DFT results

formula	symmetry	case	method	remark	result
amorphous oxide with a metal composition of In:Ga:Zn = 1:4:1	-	O atom (bonded to 2 In and 1 Ga; to 2 In, 1 Ga and 1 Zn without the defect; 3.50 Å from the defect) at interstitial H (charge -1; as a hydroxyl; nearest metals Ga at 2.4 Å, Ga at 2.5 Å, In at 2.6 Å, Ga at 2.7 Å and In at 2.9 Å)	LAK on r²SCAN geometries	such values missed their lab check; a learned potential made the glass; metals trap two of the electrons, and in HSE06 such forms are almost never as stable as charge +1; includes a lasting rearrangement of the glass	C_Q(¹⁷O) 5.75 MHz
SiO2/GaN structure with polar interfaces	-	N atom (bonded to 3 Ga at 1.84 Å; 0.0 Å from the defect's centre; 1.0 Å into the GaN from the interface at the N face (000-1) of GaN) at an N dangling bond (backed by three Ga) (charge -1; 1.0 Å into the GaN from the interface at the N face (000-1) of GaN) in a stack	r²SCAN ΔSCF on HSE06 geometries	atoms' shifts narrowly missed their lab check; one small model of the interface	N 1s binding energy shift with respect to the same atom without the defect -2.63 eV
β-silicon nitride	-	carbon–phosphorus complex (CSi–PSi), charge 0, spin 1/2, about C1 symmetry, nucleus: P with 4 N at 1.54 to 1.69 Å, part of the defect, 3.36 Å from the atom with the most spin	DD-PBE0 on HSE06 geometries	-	site spin magnetisation (Voronoi-cell integration) 0.005 electrons
amorphous In-Zn-O with In:Zn = 1:2	-	O atom (bonded to 4 Zn; 2.88 Å from the defect) at an O vacancy holding one H (charge -1; as H on metal; the missing O was bonded to 1 In and 3 Zn; nearest metals In at 1.9 Å, Zn at 1.9 Å, Zn at 2.3 Å, Zn at 2.4 Å and Zn at 3.6 Å)	LAK on r²SCAN geometries	such values missed their lab check; a learned potential made the glass; it may ionize in a larger cell; metals trap two of the electrons, and in HSE06 such forms are almost never as stable as charge +1	C_Q(¹⁷O) 1.88 MHz
lone Mg atom on a substrate-free pristine 1T-HfS2 single layer	-	as adsorbed, periodic sheet model with 48 atoms	r²SCAN+rVV10	the spin state depends on the k-mesh	HOMO energy relative to the vacuum level on the atom's side -4.47 eV; energy of the lowest unoccupied state referenced to the atom-side vacuum level -4.40 eV
Sc(C2H5)Cl2* → ScCl2* + C2H5* on Al/Sc-terminated Al3Sc(111)	-	-	RPBE//rev-vdW-DF2	a stray imaginary mode, so a lower structure may lie near	activation energy from the adsorbed reactant 0.61 eV
the gas-phase dissociative electron attachment e⁻ + GeH2FCl → GeH2F + Cl⁻	-	-	PBE0-D3(BJ)//ωB97X-D3(BJ)	not checked against measurements	0 K thermochemical threshold energy 0.63 eV
product complex for the gas-phase abstraction reaction MoCl4 + CH3 → MoCl3 + CH3Cl	-	quartet spin state	PW6B95-D3(BJ)//ωB97X-D3(BJ)	not checked against measurements	enthalpy relative to the separated reactants at 298 K -43.2 kJ mol⁻¹
reaction Ni(Me-amd)2(g) + 3 SiH2Cl2(g) → NiSi(s) + 2 CH3NC(CH3)NCH2(g) + 2 SiHCl3(g) + 3 H2(g)	-	Me-amd: N,N'-dimethylacetamidinate	RPBE//rev-vdW-DF2	this method missed its lab check, putting depositions too far uphill	electronic energy of reaction 0.53 eV; reaction Gibbs energy at 200 °C with all gaseous species at partial pressures of 1 bar -1.60 eV; reaction Gibbs energy at 300 °C with all gaseous species at partial pressures of 1 bar -1.96 eV; reaction Gibbs energy at 400 °C with all gaseous species at partial pressures of 1 bar -2.32 eV
cubic zinc telluride	-	substitutional antimony impurity at the zinc site (SbZn)	G0W0 from r²SCAN + r²SCAN+rVV10 relaxation energies	spin-orbit coupling matters here, and is left out; a charge may not be stable; not converged with the cell's size; not checked against measurements	transition level ε(+2/+1) measured from the VBM 0.18 eV; transition level ε(-1/-2) measured from the VBM 2.46 eV
the reaction Rh(acac)3* + O* → Rh(CH3C(O)CHC(CH2)O)(acac)2* + OH* on Rh(111) precovered with 5.1 O per nm²	-	1.57 nm² cell, acac: acetylacetonate	rev-vdW-DF2	this method missed its lab check on clean surfaces' barriers; the clean surface's cell may differ in width	change in transition-state energy from the clean surface, with both energies relative to the gas 1.65 eV
amorphous SiO2 with a surface OH concentration of 4.1 × 10¹⁴ cm⁻²	-	etch step (*O)SiF3 + SF4(g) → *OSF3 + SiF4(g) (SF4 breaking the last Si-O back bond; once the site has reacted with 2 HF), surface Si with pre-reaction bonds to F of 1.56, 1.57 and 1.57 Å and to O of 1.60 Å, of which the 1.60 Å one breaks, lateral cell area 1.45 nm²	r²SCAN+rVV10	one patch of a glass that a learned potential made; one site of one small amorphous model; the surface is metastable, as it has a lower form	change in outward dipole moment per cell after the reaction step and removal of any gaseous product, relative to the surface before the step -0.03 e Å
free-standing (101) slab of polar orthorhombic (Pca21) ZrO2 with 6 cation layers	-	uncapped clean surfaces, c-axis polar	r²SCAN+rVV10	not checked against measurements; it may have no barrier to the lower form; only metastable	mean nearest-neighbor cation–anion distance in cation layer 1 from the polarization's positive face 2.074 Å; mean nearest-neighbor cation–anion distance in cation layer 2 from the polarization's positive face 2.135 Å; mean nearest-neighbor cation–anion distance in cation layer 3 from the polarization's positive face 2.138 Å; mean nearest-neighbor cation–anion distance in cation layer 4 from the polarization's positive face 2.140 Å; mean nearest-neighbor cation–anion distance in cation layer 5 from the polarization's positive face 2.118 Å; mean nearest-neighbor cation–anion distance in cation layer 6 from the polarization's positive face 2.071 Å
surface reaction SiHCl3* → SiCl3* + H* on the Ni-terminated δ-Ni2Si(100) surface (axes b < a < c)	-	-	harmonic transition-state theory on r²SCAN+rVV10//rev-vdW-DF2	the same calculation in rev-vdW-DF2 missed its lab check on barriers; it probably has a faster way to split	log₁₀ of the forward rate constant kf (s⁻¹) at 200 °C 12.7; log₁₀ of the forward rate constant kf (s⁻¹) at 300 °C 12.8; log₁₀ of the forward rate constant kf (s⁻¹) at 400 °C 12.9; log10 of the reverse rate constant in s⁻¹ at 300 °C, per site at unit coverages 10.5; log10 of the probability of reaction per surface impingement from the gas at 300 °C 0.0
amorphous oxide with a metal composition of In:Ga:Zn = 2:2:1	-	Ga atom (bonded to 4 O; 3.80 Å from the defect) at interstitial H (charge +1; as a hydroxyl; nearest metals In at 2.6 Å, In at 2.8 Å, In at 2.9 Å, In at 3.0 Å and Ga at 3.1 Å)	HSE06 on r²SCAN geometries	such values missed their lab check; a learned potential made the glass	⁷¹Ga quadrupole coupling constant (C_Q) 19.8 MHz
Si(100)-(2×1), with one H on each dimer atom	-	etch step (*Si)2(*SiH)SiH + H2O(g) + H2O(g) → (*Si)2(*SiH)Si(OH) + H2(g) + H2O(g) (H2O replacing H, with a second H2O as the proton's relay), 1.18 nm² cell	ωB97M-V//r²SCAN+rVV10	r2SCAN+rVV10 missed its lab check on barriers	energy barrier from the adsorbed state 1.57 eV; ETS relative to the separated reactants 0.89 eV; activation energy of the reverse reaction, measured from the adsorbed products 1.94 eV; effective activation energy Ea,eff (largest uphill climb from any state to a later one, desorption included) 1.57 eV
ionizing collision of an electron with a free MgCl(SH) molecule producing Mg(SH) + Cl⁺ + 2e	-	-	PBE0-D3(BJ)//ωB97X-D3(BJ)	not checked against measurements	0 K thermochemical threshold energy 17.60 eV
amorphous InGaZnO4 of low density (5.53 g/cm³)	-	O atom (bonded to 1 In and 2 Ga; 3.17 Å from the defect) at interstitial H (charge +1; as a hydroxyl; nearest metals Zn at 2.5 Å, Zn at 2.5 Å, In at 2.8 Å, Zn at 3.4 Å and In at 3.5 Å)	DFT (r2SCAN)	such values missed their lab check; a learned potential made the glass	C_Q(¹⁷O) 3.21 MHz; electric field gradient asymmetry parameter 0.84
rutile TiO2/SiO2 (001) superlattice	-	alternating 2 and 1 cation layers, zero stress, space group P21/c, ideal rutile axes with a ≤ b	DFT-PBEsol	the same calculation in PBEsol on the r2SCAN+rVV10 structure missed its lab check	aa component of the electronic dielectric tensor 6.01; relative permittivity at optical frequencies for E ∥ b 5.92; optical-frequency dielectric constant for E ∥ c 7.08
ZrO2:Ca (Pca2₁, 3.12% cation-site substitution, 1.56% of O sites vacant for charge balance)	-	biaxially strained (+1%) (111) film, single Zr31CaO63 SQS, coherent polarization reversal through the tetragonal structure	DFT (LDA)	the same calculation in r2SCAN+rVV10 missed its lab check; real films switch at far lower fields	intrinsic Ec from the steepest slope of the path (forward) 6.6 MV/cm; intrinsic coercive field from the maximum slope of the switching path, backward 6.3 MV/cm
Ag2GeLi	Fm-3m, cubic	-	PBEsol + Boltzmann transport with electron-phonon scattering	the same calculation in r2SCAN missed its lab check on Hall coefficients for a constant mean free path	low-field Hall coefficient R0 at T = 295 K 1.20 ×10⁻¹⁰ m³/C; Hall mobility limited by electron-phonon scattering at T = 295 K 11 cm²/Vs
Ni2Si2Y	I4/mmm, tetragonal	(110) single crystal, transport along [1-11], fully diffuse surface scattering (p = 0)	r²SCAN + a Boltzmann size-effect model	not checked against measurements; its bulk resistivity comes from a calculation that missed its lab check	electrical resistivity as a 5 nm thin film at 295 K 21.3 μΩ-cm; electrical resistivity as a 10 nm thin film at 295 K 17.7 μΩ-cm; electrical resistivity as a 20 nm thin film at 295 K 15.9 μΩ-cm
gas-phase reaction Si(nPr)(OMe)3 → SiH(OMe)3 + propene	-	-	transition-state theory on r²SCAN-D4//PBE0-D3(BJ)	not checked against measurements	log10 of the first-order rate coefficient at the high-pressure limit, in s⁻¹, at 200 °C -21.5; log10 of the first-order rate coefficient at the high-pressure limit, in s⁻¹, at 300 °C -15.5; log10 of the first-order rate coefficient at the high-pressure limit, in s⁻¹, at 400 °C -11.2
gas-phase reaction HfI4 + HF → HfFI3 + HI	-	-	transition-state theory on CCSD(T)//PBE0-D3(BJ)	not checked against measurements; the barrier from the reactants' complex may be much higher	log10 k_eff (s⁻¹) per molecule at 100 Pa co-reactant pressure and 200 °C 1.7; log10 k_eff (s⁻¹) per molecule at 100 Pa co-reactant pressure and 300 °C 2.1; log10 k_eff (s⁻¹) per molecule at 100 Pa co-reactant pressure and 400 °C 2.3
an isolated pair of neutral B and Mg atoms	-	lowest electronic state found, spin-unrestricted	scalar-relativistic CCSD(T)	unlike r2SCAN's	Nα − Nβ at R = 0.25 Å 1
2×1 reconstruction of the clean Si(001) surface	-	reaction C2H2(g) → C2H2* (addition to dangling bonds; one C atom bonds to each site) at the two atoms of one dimer (bare Ge and bare Ge), 2.36 nm² surface cell	transition-state theory on HSE06-D3(BJ)//r²SCAN+rVV10	r2SCAN+rVV10 missed its lab check on barriers	log k (base 10, s⁻¹) referenced to the adsorbed state, T = 800 °C 10.6; log k (base 10, s⁻¹) referenced to the adsorbed state, T = 1000 °C 10.8
amorphous oxide with a metal composition of In:Ga:Zn = 1:2:1	-	O atom (bonded to 1 In and 2 Ga; 3.59 Å from the defect) at an O vacancy (charge +2; the missing O was bonded to 1 In and 2 Ga; nearest metals Ga at 2.0 Å, In at 2.4 Å, Ga at 2.6 Å, Zn at 2.6 Å and In at 3.2 Å)	DFT (r2SCAN)	such values missed their lab check; a learned potential made the glass; includes a lasting rearrangement of the glass	C_Q(¹⁷O) 5.22 MHz; electric field gradient asymmetry parameter 0.31
bare α-Al2O3(0001)	-	reaction AlCl3(CO)2* + 3 H* (on O) → Al vacancy holding 3 H + AlCl3(CO)2(g) at a top Al atom (originally bonded to 3 O), 1.37 nm² cell	HSE06-D3(BJ)//r²SCAN+rVV10	not checked against measurements; a state may be metastable; the last uptake includes an O atom's return to its site	desorption energy of the etching product 2.61 eV
perovskite BaTiO3 with 1 Y and 1 Nb both substituting for Ti per 8 formula units	-	T = 0 K, single domain, strain fixed at the zero-stress geometry, most favorable configuration found, SG Cm, pseudocubic a ≤ b ≤ c	DFT (LDA)	the same calculation in r2SCAN+rVV10 missed its lab check; the cell is polar, so this may be a frozen ferroelectric's response	lowest principal value of the static dielectric constant κ 26.7; intermediate principal value of the static permittivity tensor 56.6; static dielectric constant εs (largest principal component) 82.0
aqueous oxidation of the Si-H bond of Si(OSiH3)3-H (a cluster model of silicon's native oxide) by HO2⁻	-	reactants plus 3 explicit H2O, etchant conc. 1 M, multistep oxidative route	ωB97M-V/SMD//B3LYP-D4	this method missed its lab check; probably too high, as this functional overestimates saddles with a long O-O bond	gas-phase ΔEel part of the activation Gibbs energy at 25 °C 80.3 kJ mol⁻¹; solvation part of ΔG_act (continuum model, T = 25 °C) -7.4 kJ mol⁻¹; ΔZPE‡ at 25 °C -7.1 kJ mol⁻¹; thermal contribution to the activation enthalpy (excluding zero-point energy) at 25 °C -0.6 kJ mol⁻¹; ΔG‡ − ΔH‡ at 25 °C (entropic term, −TΔS‡) 0.9 kJ mol⁻¹
amorphous oxide with a metal composition of In:Ga:Zn = 5:1:3	-	O atom (of a hydroxyl; neighbours In at 2.16 Å (which has 6 O), In at 2.17 Å (6 O), In at 2.38 Å (5 O); H at 1.003 Å; 1.0 Å from the defect) at interstitial H (charge +1; as a hydroxyl; nearest metals Zn at 2.4 Å, In at 2.7 Å, In at 2.9 Å, In at 2.9 Å and In at 2.9 Å)	r²SCAN with half a core hole	such values missed their lab check; a learned potential made the glass; includes a lasting rearrangement of the glass	O K-edge absorption onset shift relative to the same atom without the defect 1.83 eV; change in oxygen K-edge X-ray absorption centroid energy from that of the same atom without the defect 1.57 eV
isolated neutral Cr–Co atom pair	-	lowest-energy electronic state found	scalar-relativistic r²SCAN	-	energy spacing of the two most stable electronic configurations identified at an interatomic distance of 1.4 Å 0.13 eV; energy spacing of the two most stable electronic configurations identified at an interatomic distance of 1.5 Å 0.06 eV; energy spacing of the two most stable electronic configurations identified at an interatomic distance of 1.6 Å 0.08 eV; energy spacing of the two most stable electronic configurations identified at an interatomic distance of 1.8 Å 0.05 eV; energy spacing of the two most stable electronic configurations identified at an interatomic distance of 2 Å 0.03 eV